{"formula": "Ga2AgAsSe2", "sg": "I-4m2", "xc": "GGA-PBEsol", "average volume per atom [Å³/atom]": 23.8}
{"formula": "In3Co2", "sg": "P-3m1", "case": "(10-10) facet, slab thickness = 11.3 Å", "xc": "r²SCAN", "magnetic moment per atom [Bohr magnetons per atom]": 0.52}
{"formula": "WNb3S8", "sg": "R-3m", "xc": "SCAN+rVV10", "remark": "doubtful: it includes the strain energy of another functional's geometry", "enthalpy of formation [eV per atom]": -1.04}
{"formula": "Sc2CuGa2", "sg": "P4/mbm", "case": "(100) surface, 6.4 Å film", "xc": "HSE06", "remark": "doubtful: it includes the strain energy of another functional's geometry", "E_surf [J/m2]": 1.62}
{"formula": "Ta2Ti4C5", "sg": "C2/m", "xc": "PBEsol+DMFT", "largest persistent d-electron local moment in the paramagnet [μB]": 0.049, "maximum instantaneous local moment of a d shell [μB]": 1.521, "quasiparticle mass enhancement factor m*/mb": 1.066}
{"formula": "IrNb3", "sg": "Pm-3n", "case": "tantalum-on-niobium substitution, sublattice concentration 1/24", "xc": "HSE06", "density of states within about 0.4 eV of the Fermi energy [states/eV per atom]": 0.493}
{"formula": "V2MgO4", "sg": "I4_1/amd", "case": "tellurium-on-vanadium substitution, sublattice concentration 1/8", "xc": "r²SCAN", "electron spin polarization in an energy window around EF [%]": 19.82, "total magnetic moment per cell [μB]": 2.611, "maximum spin magnetic moment on a single atom [μB]": 1.730}
{"formula": "KBiTe2", "sg": "R-3m", "xc": "LDA", "remark": "doubtful: it includes the strain energy of another functional's geometry", "enthalpy of formation [eV per atom]": -0.60}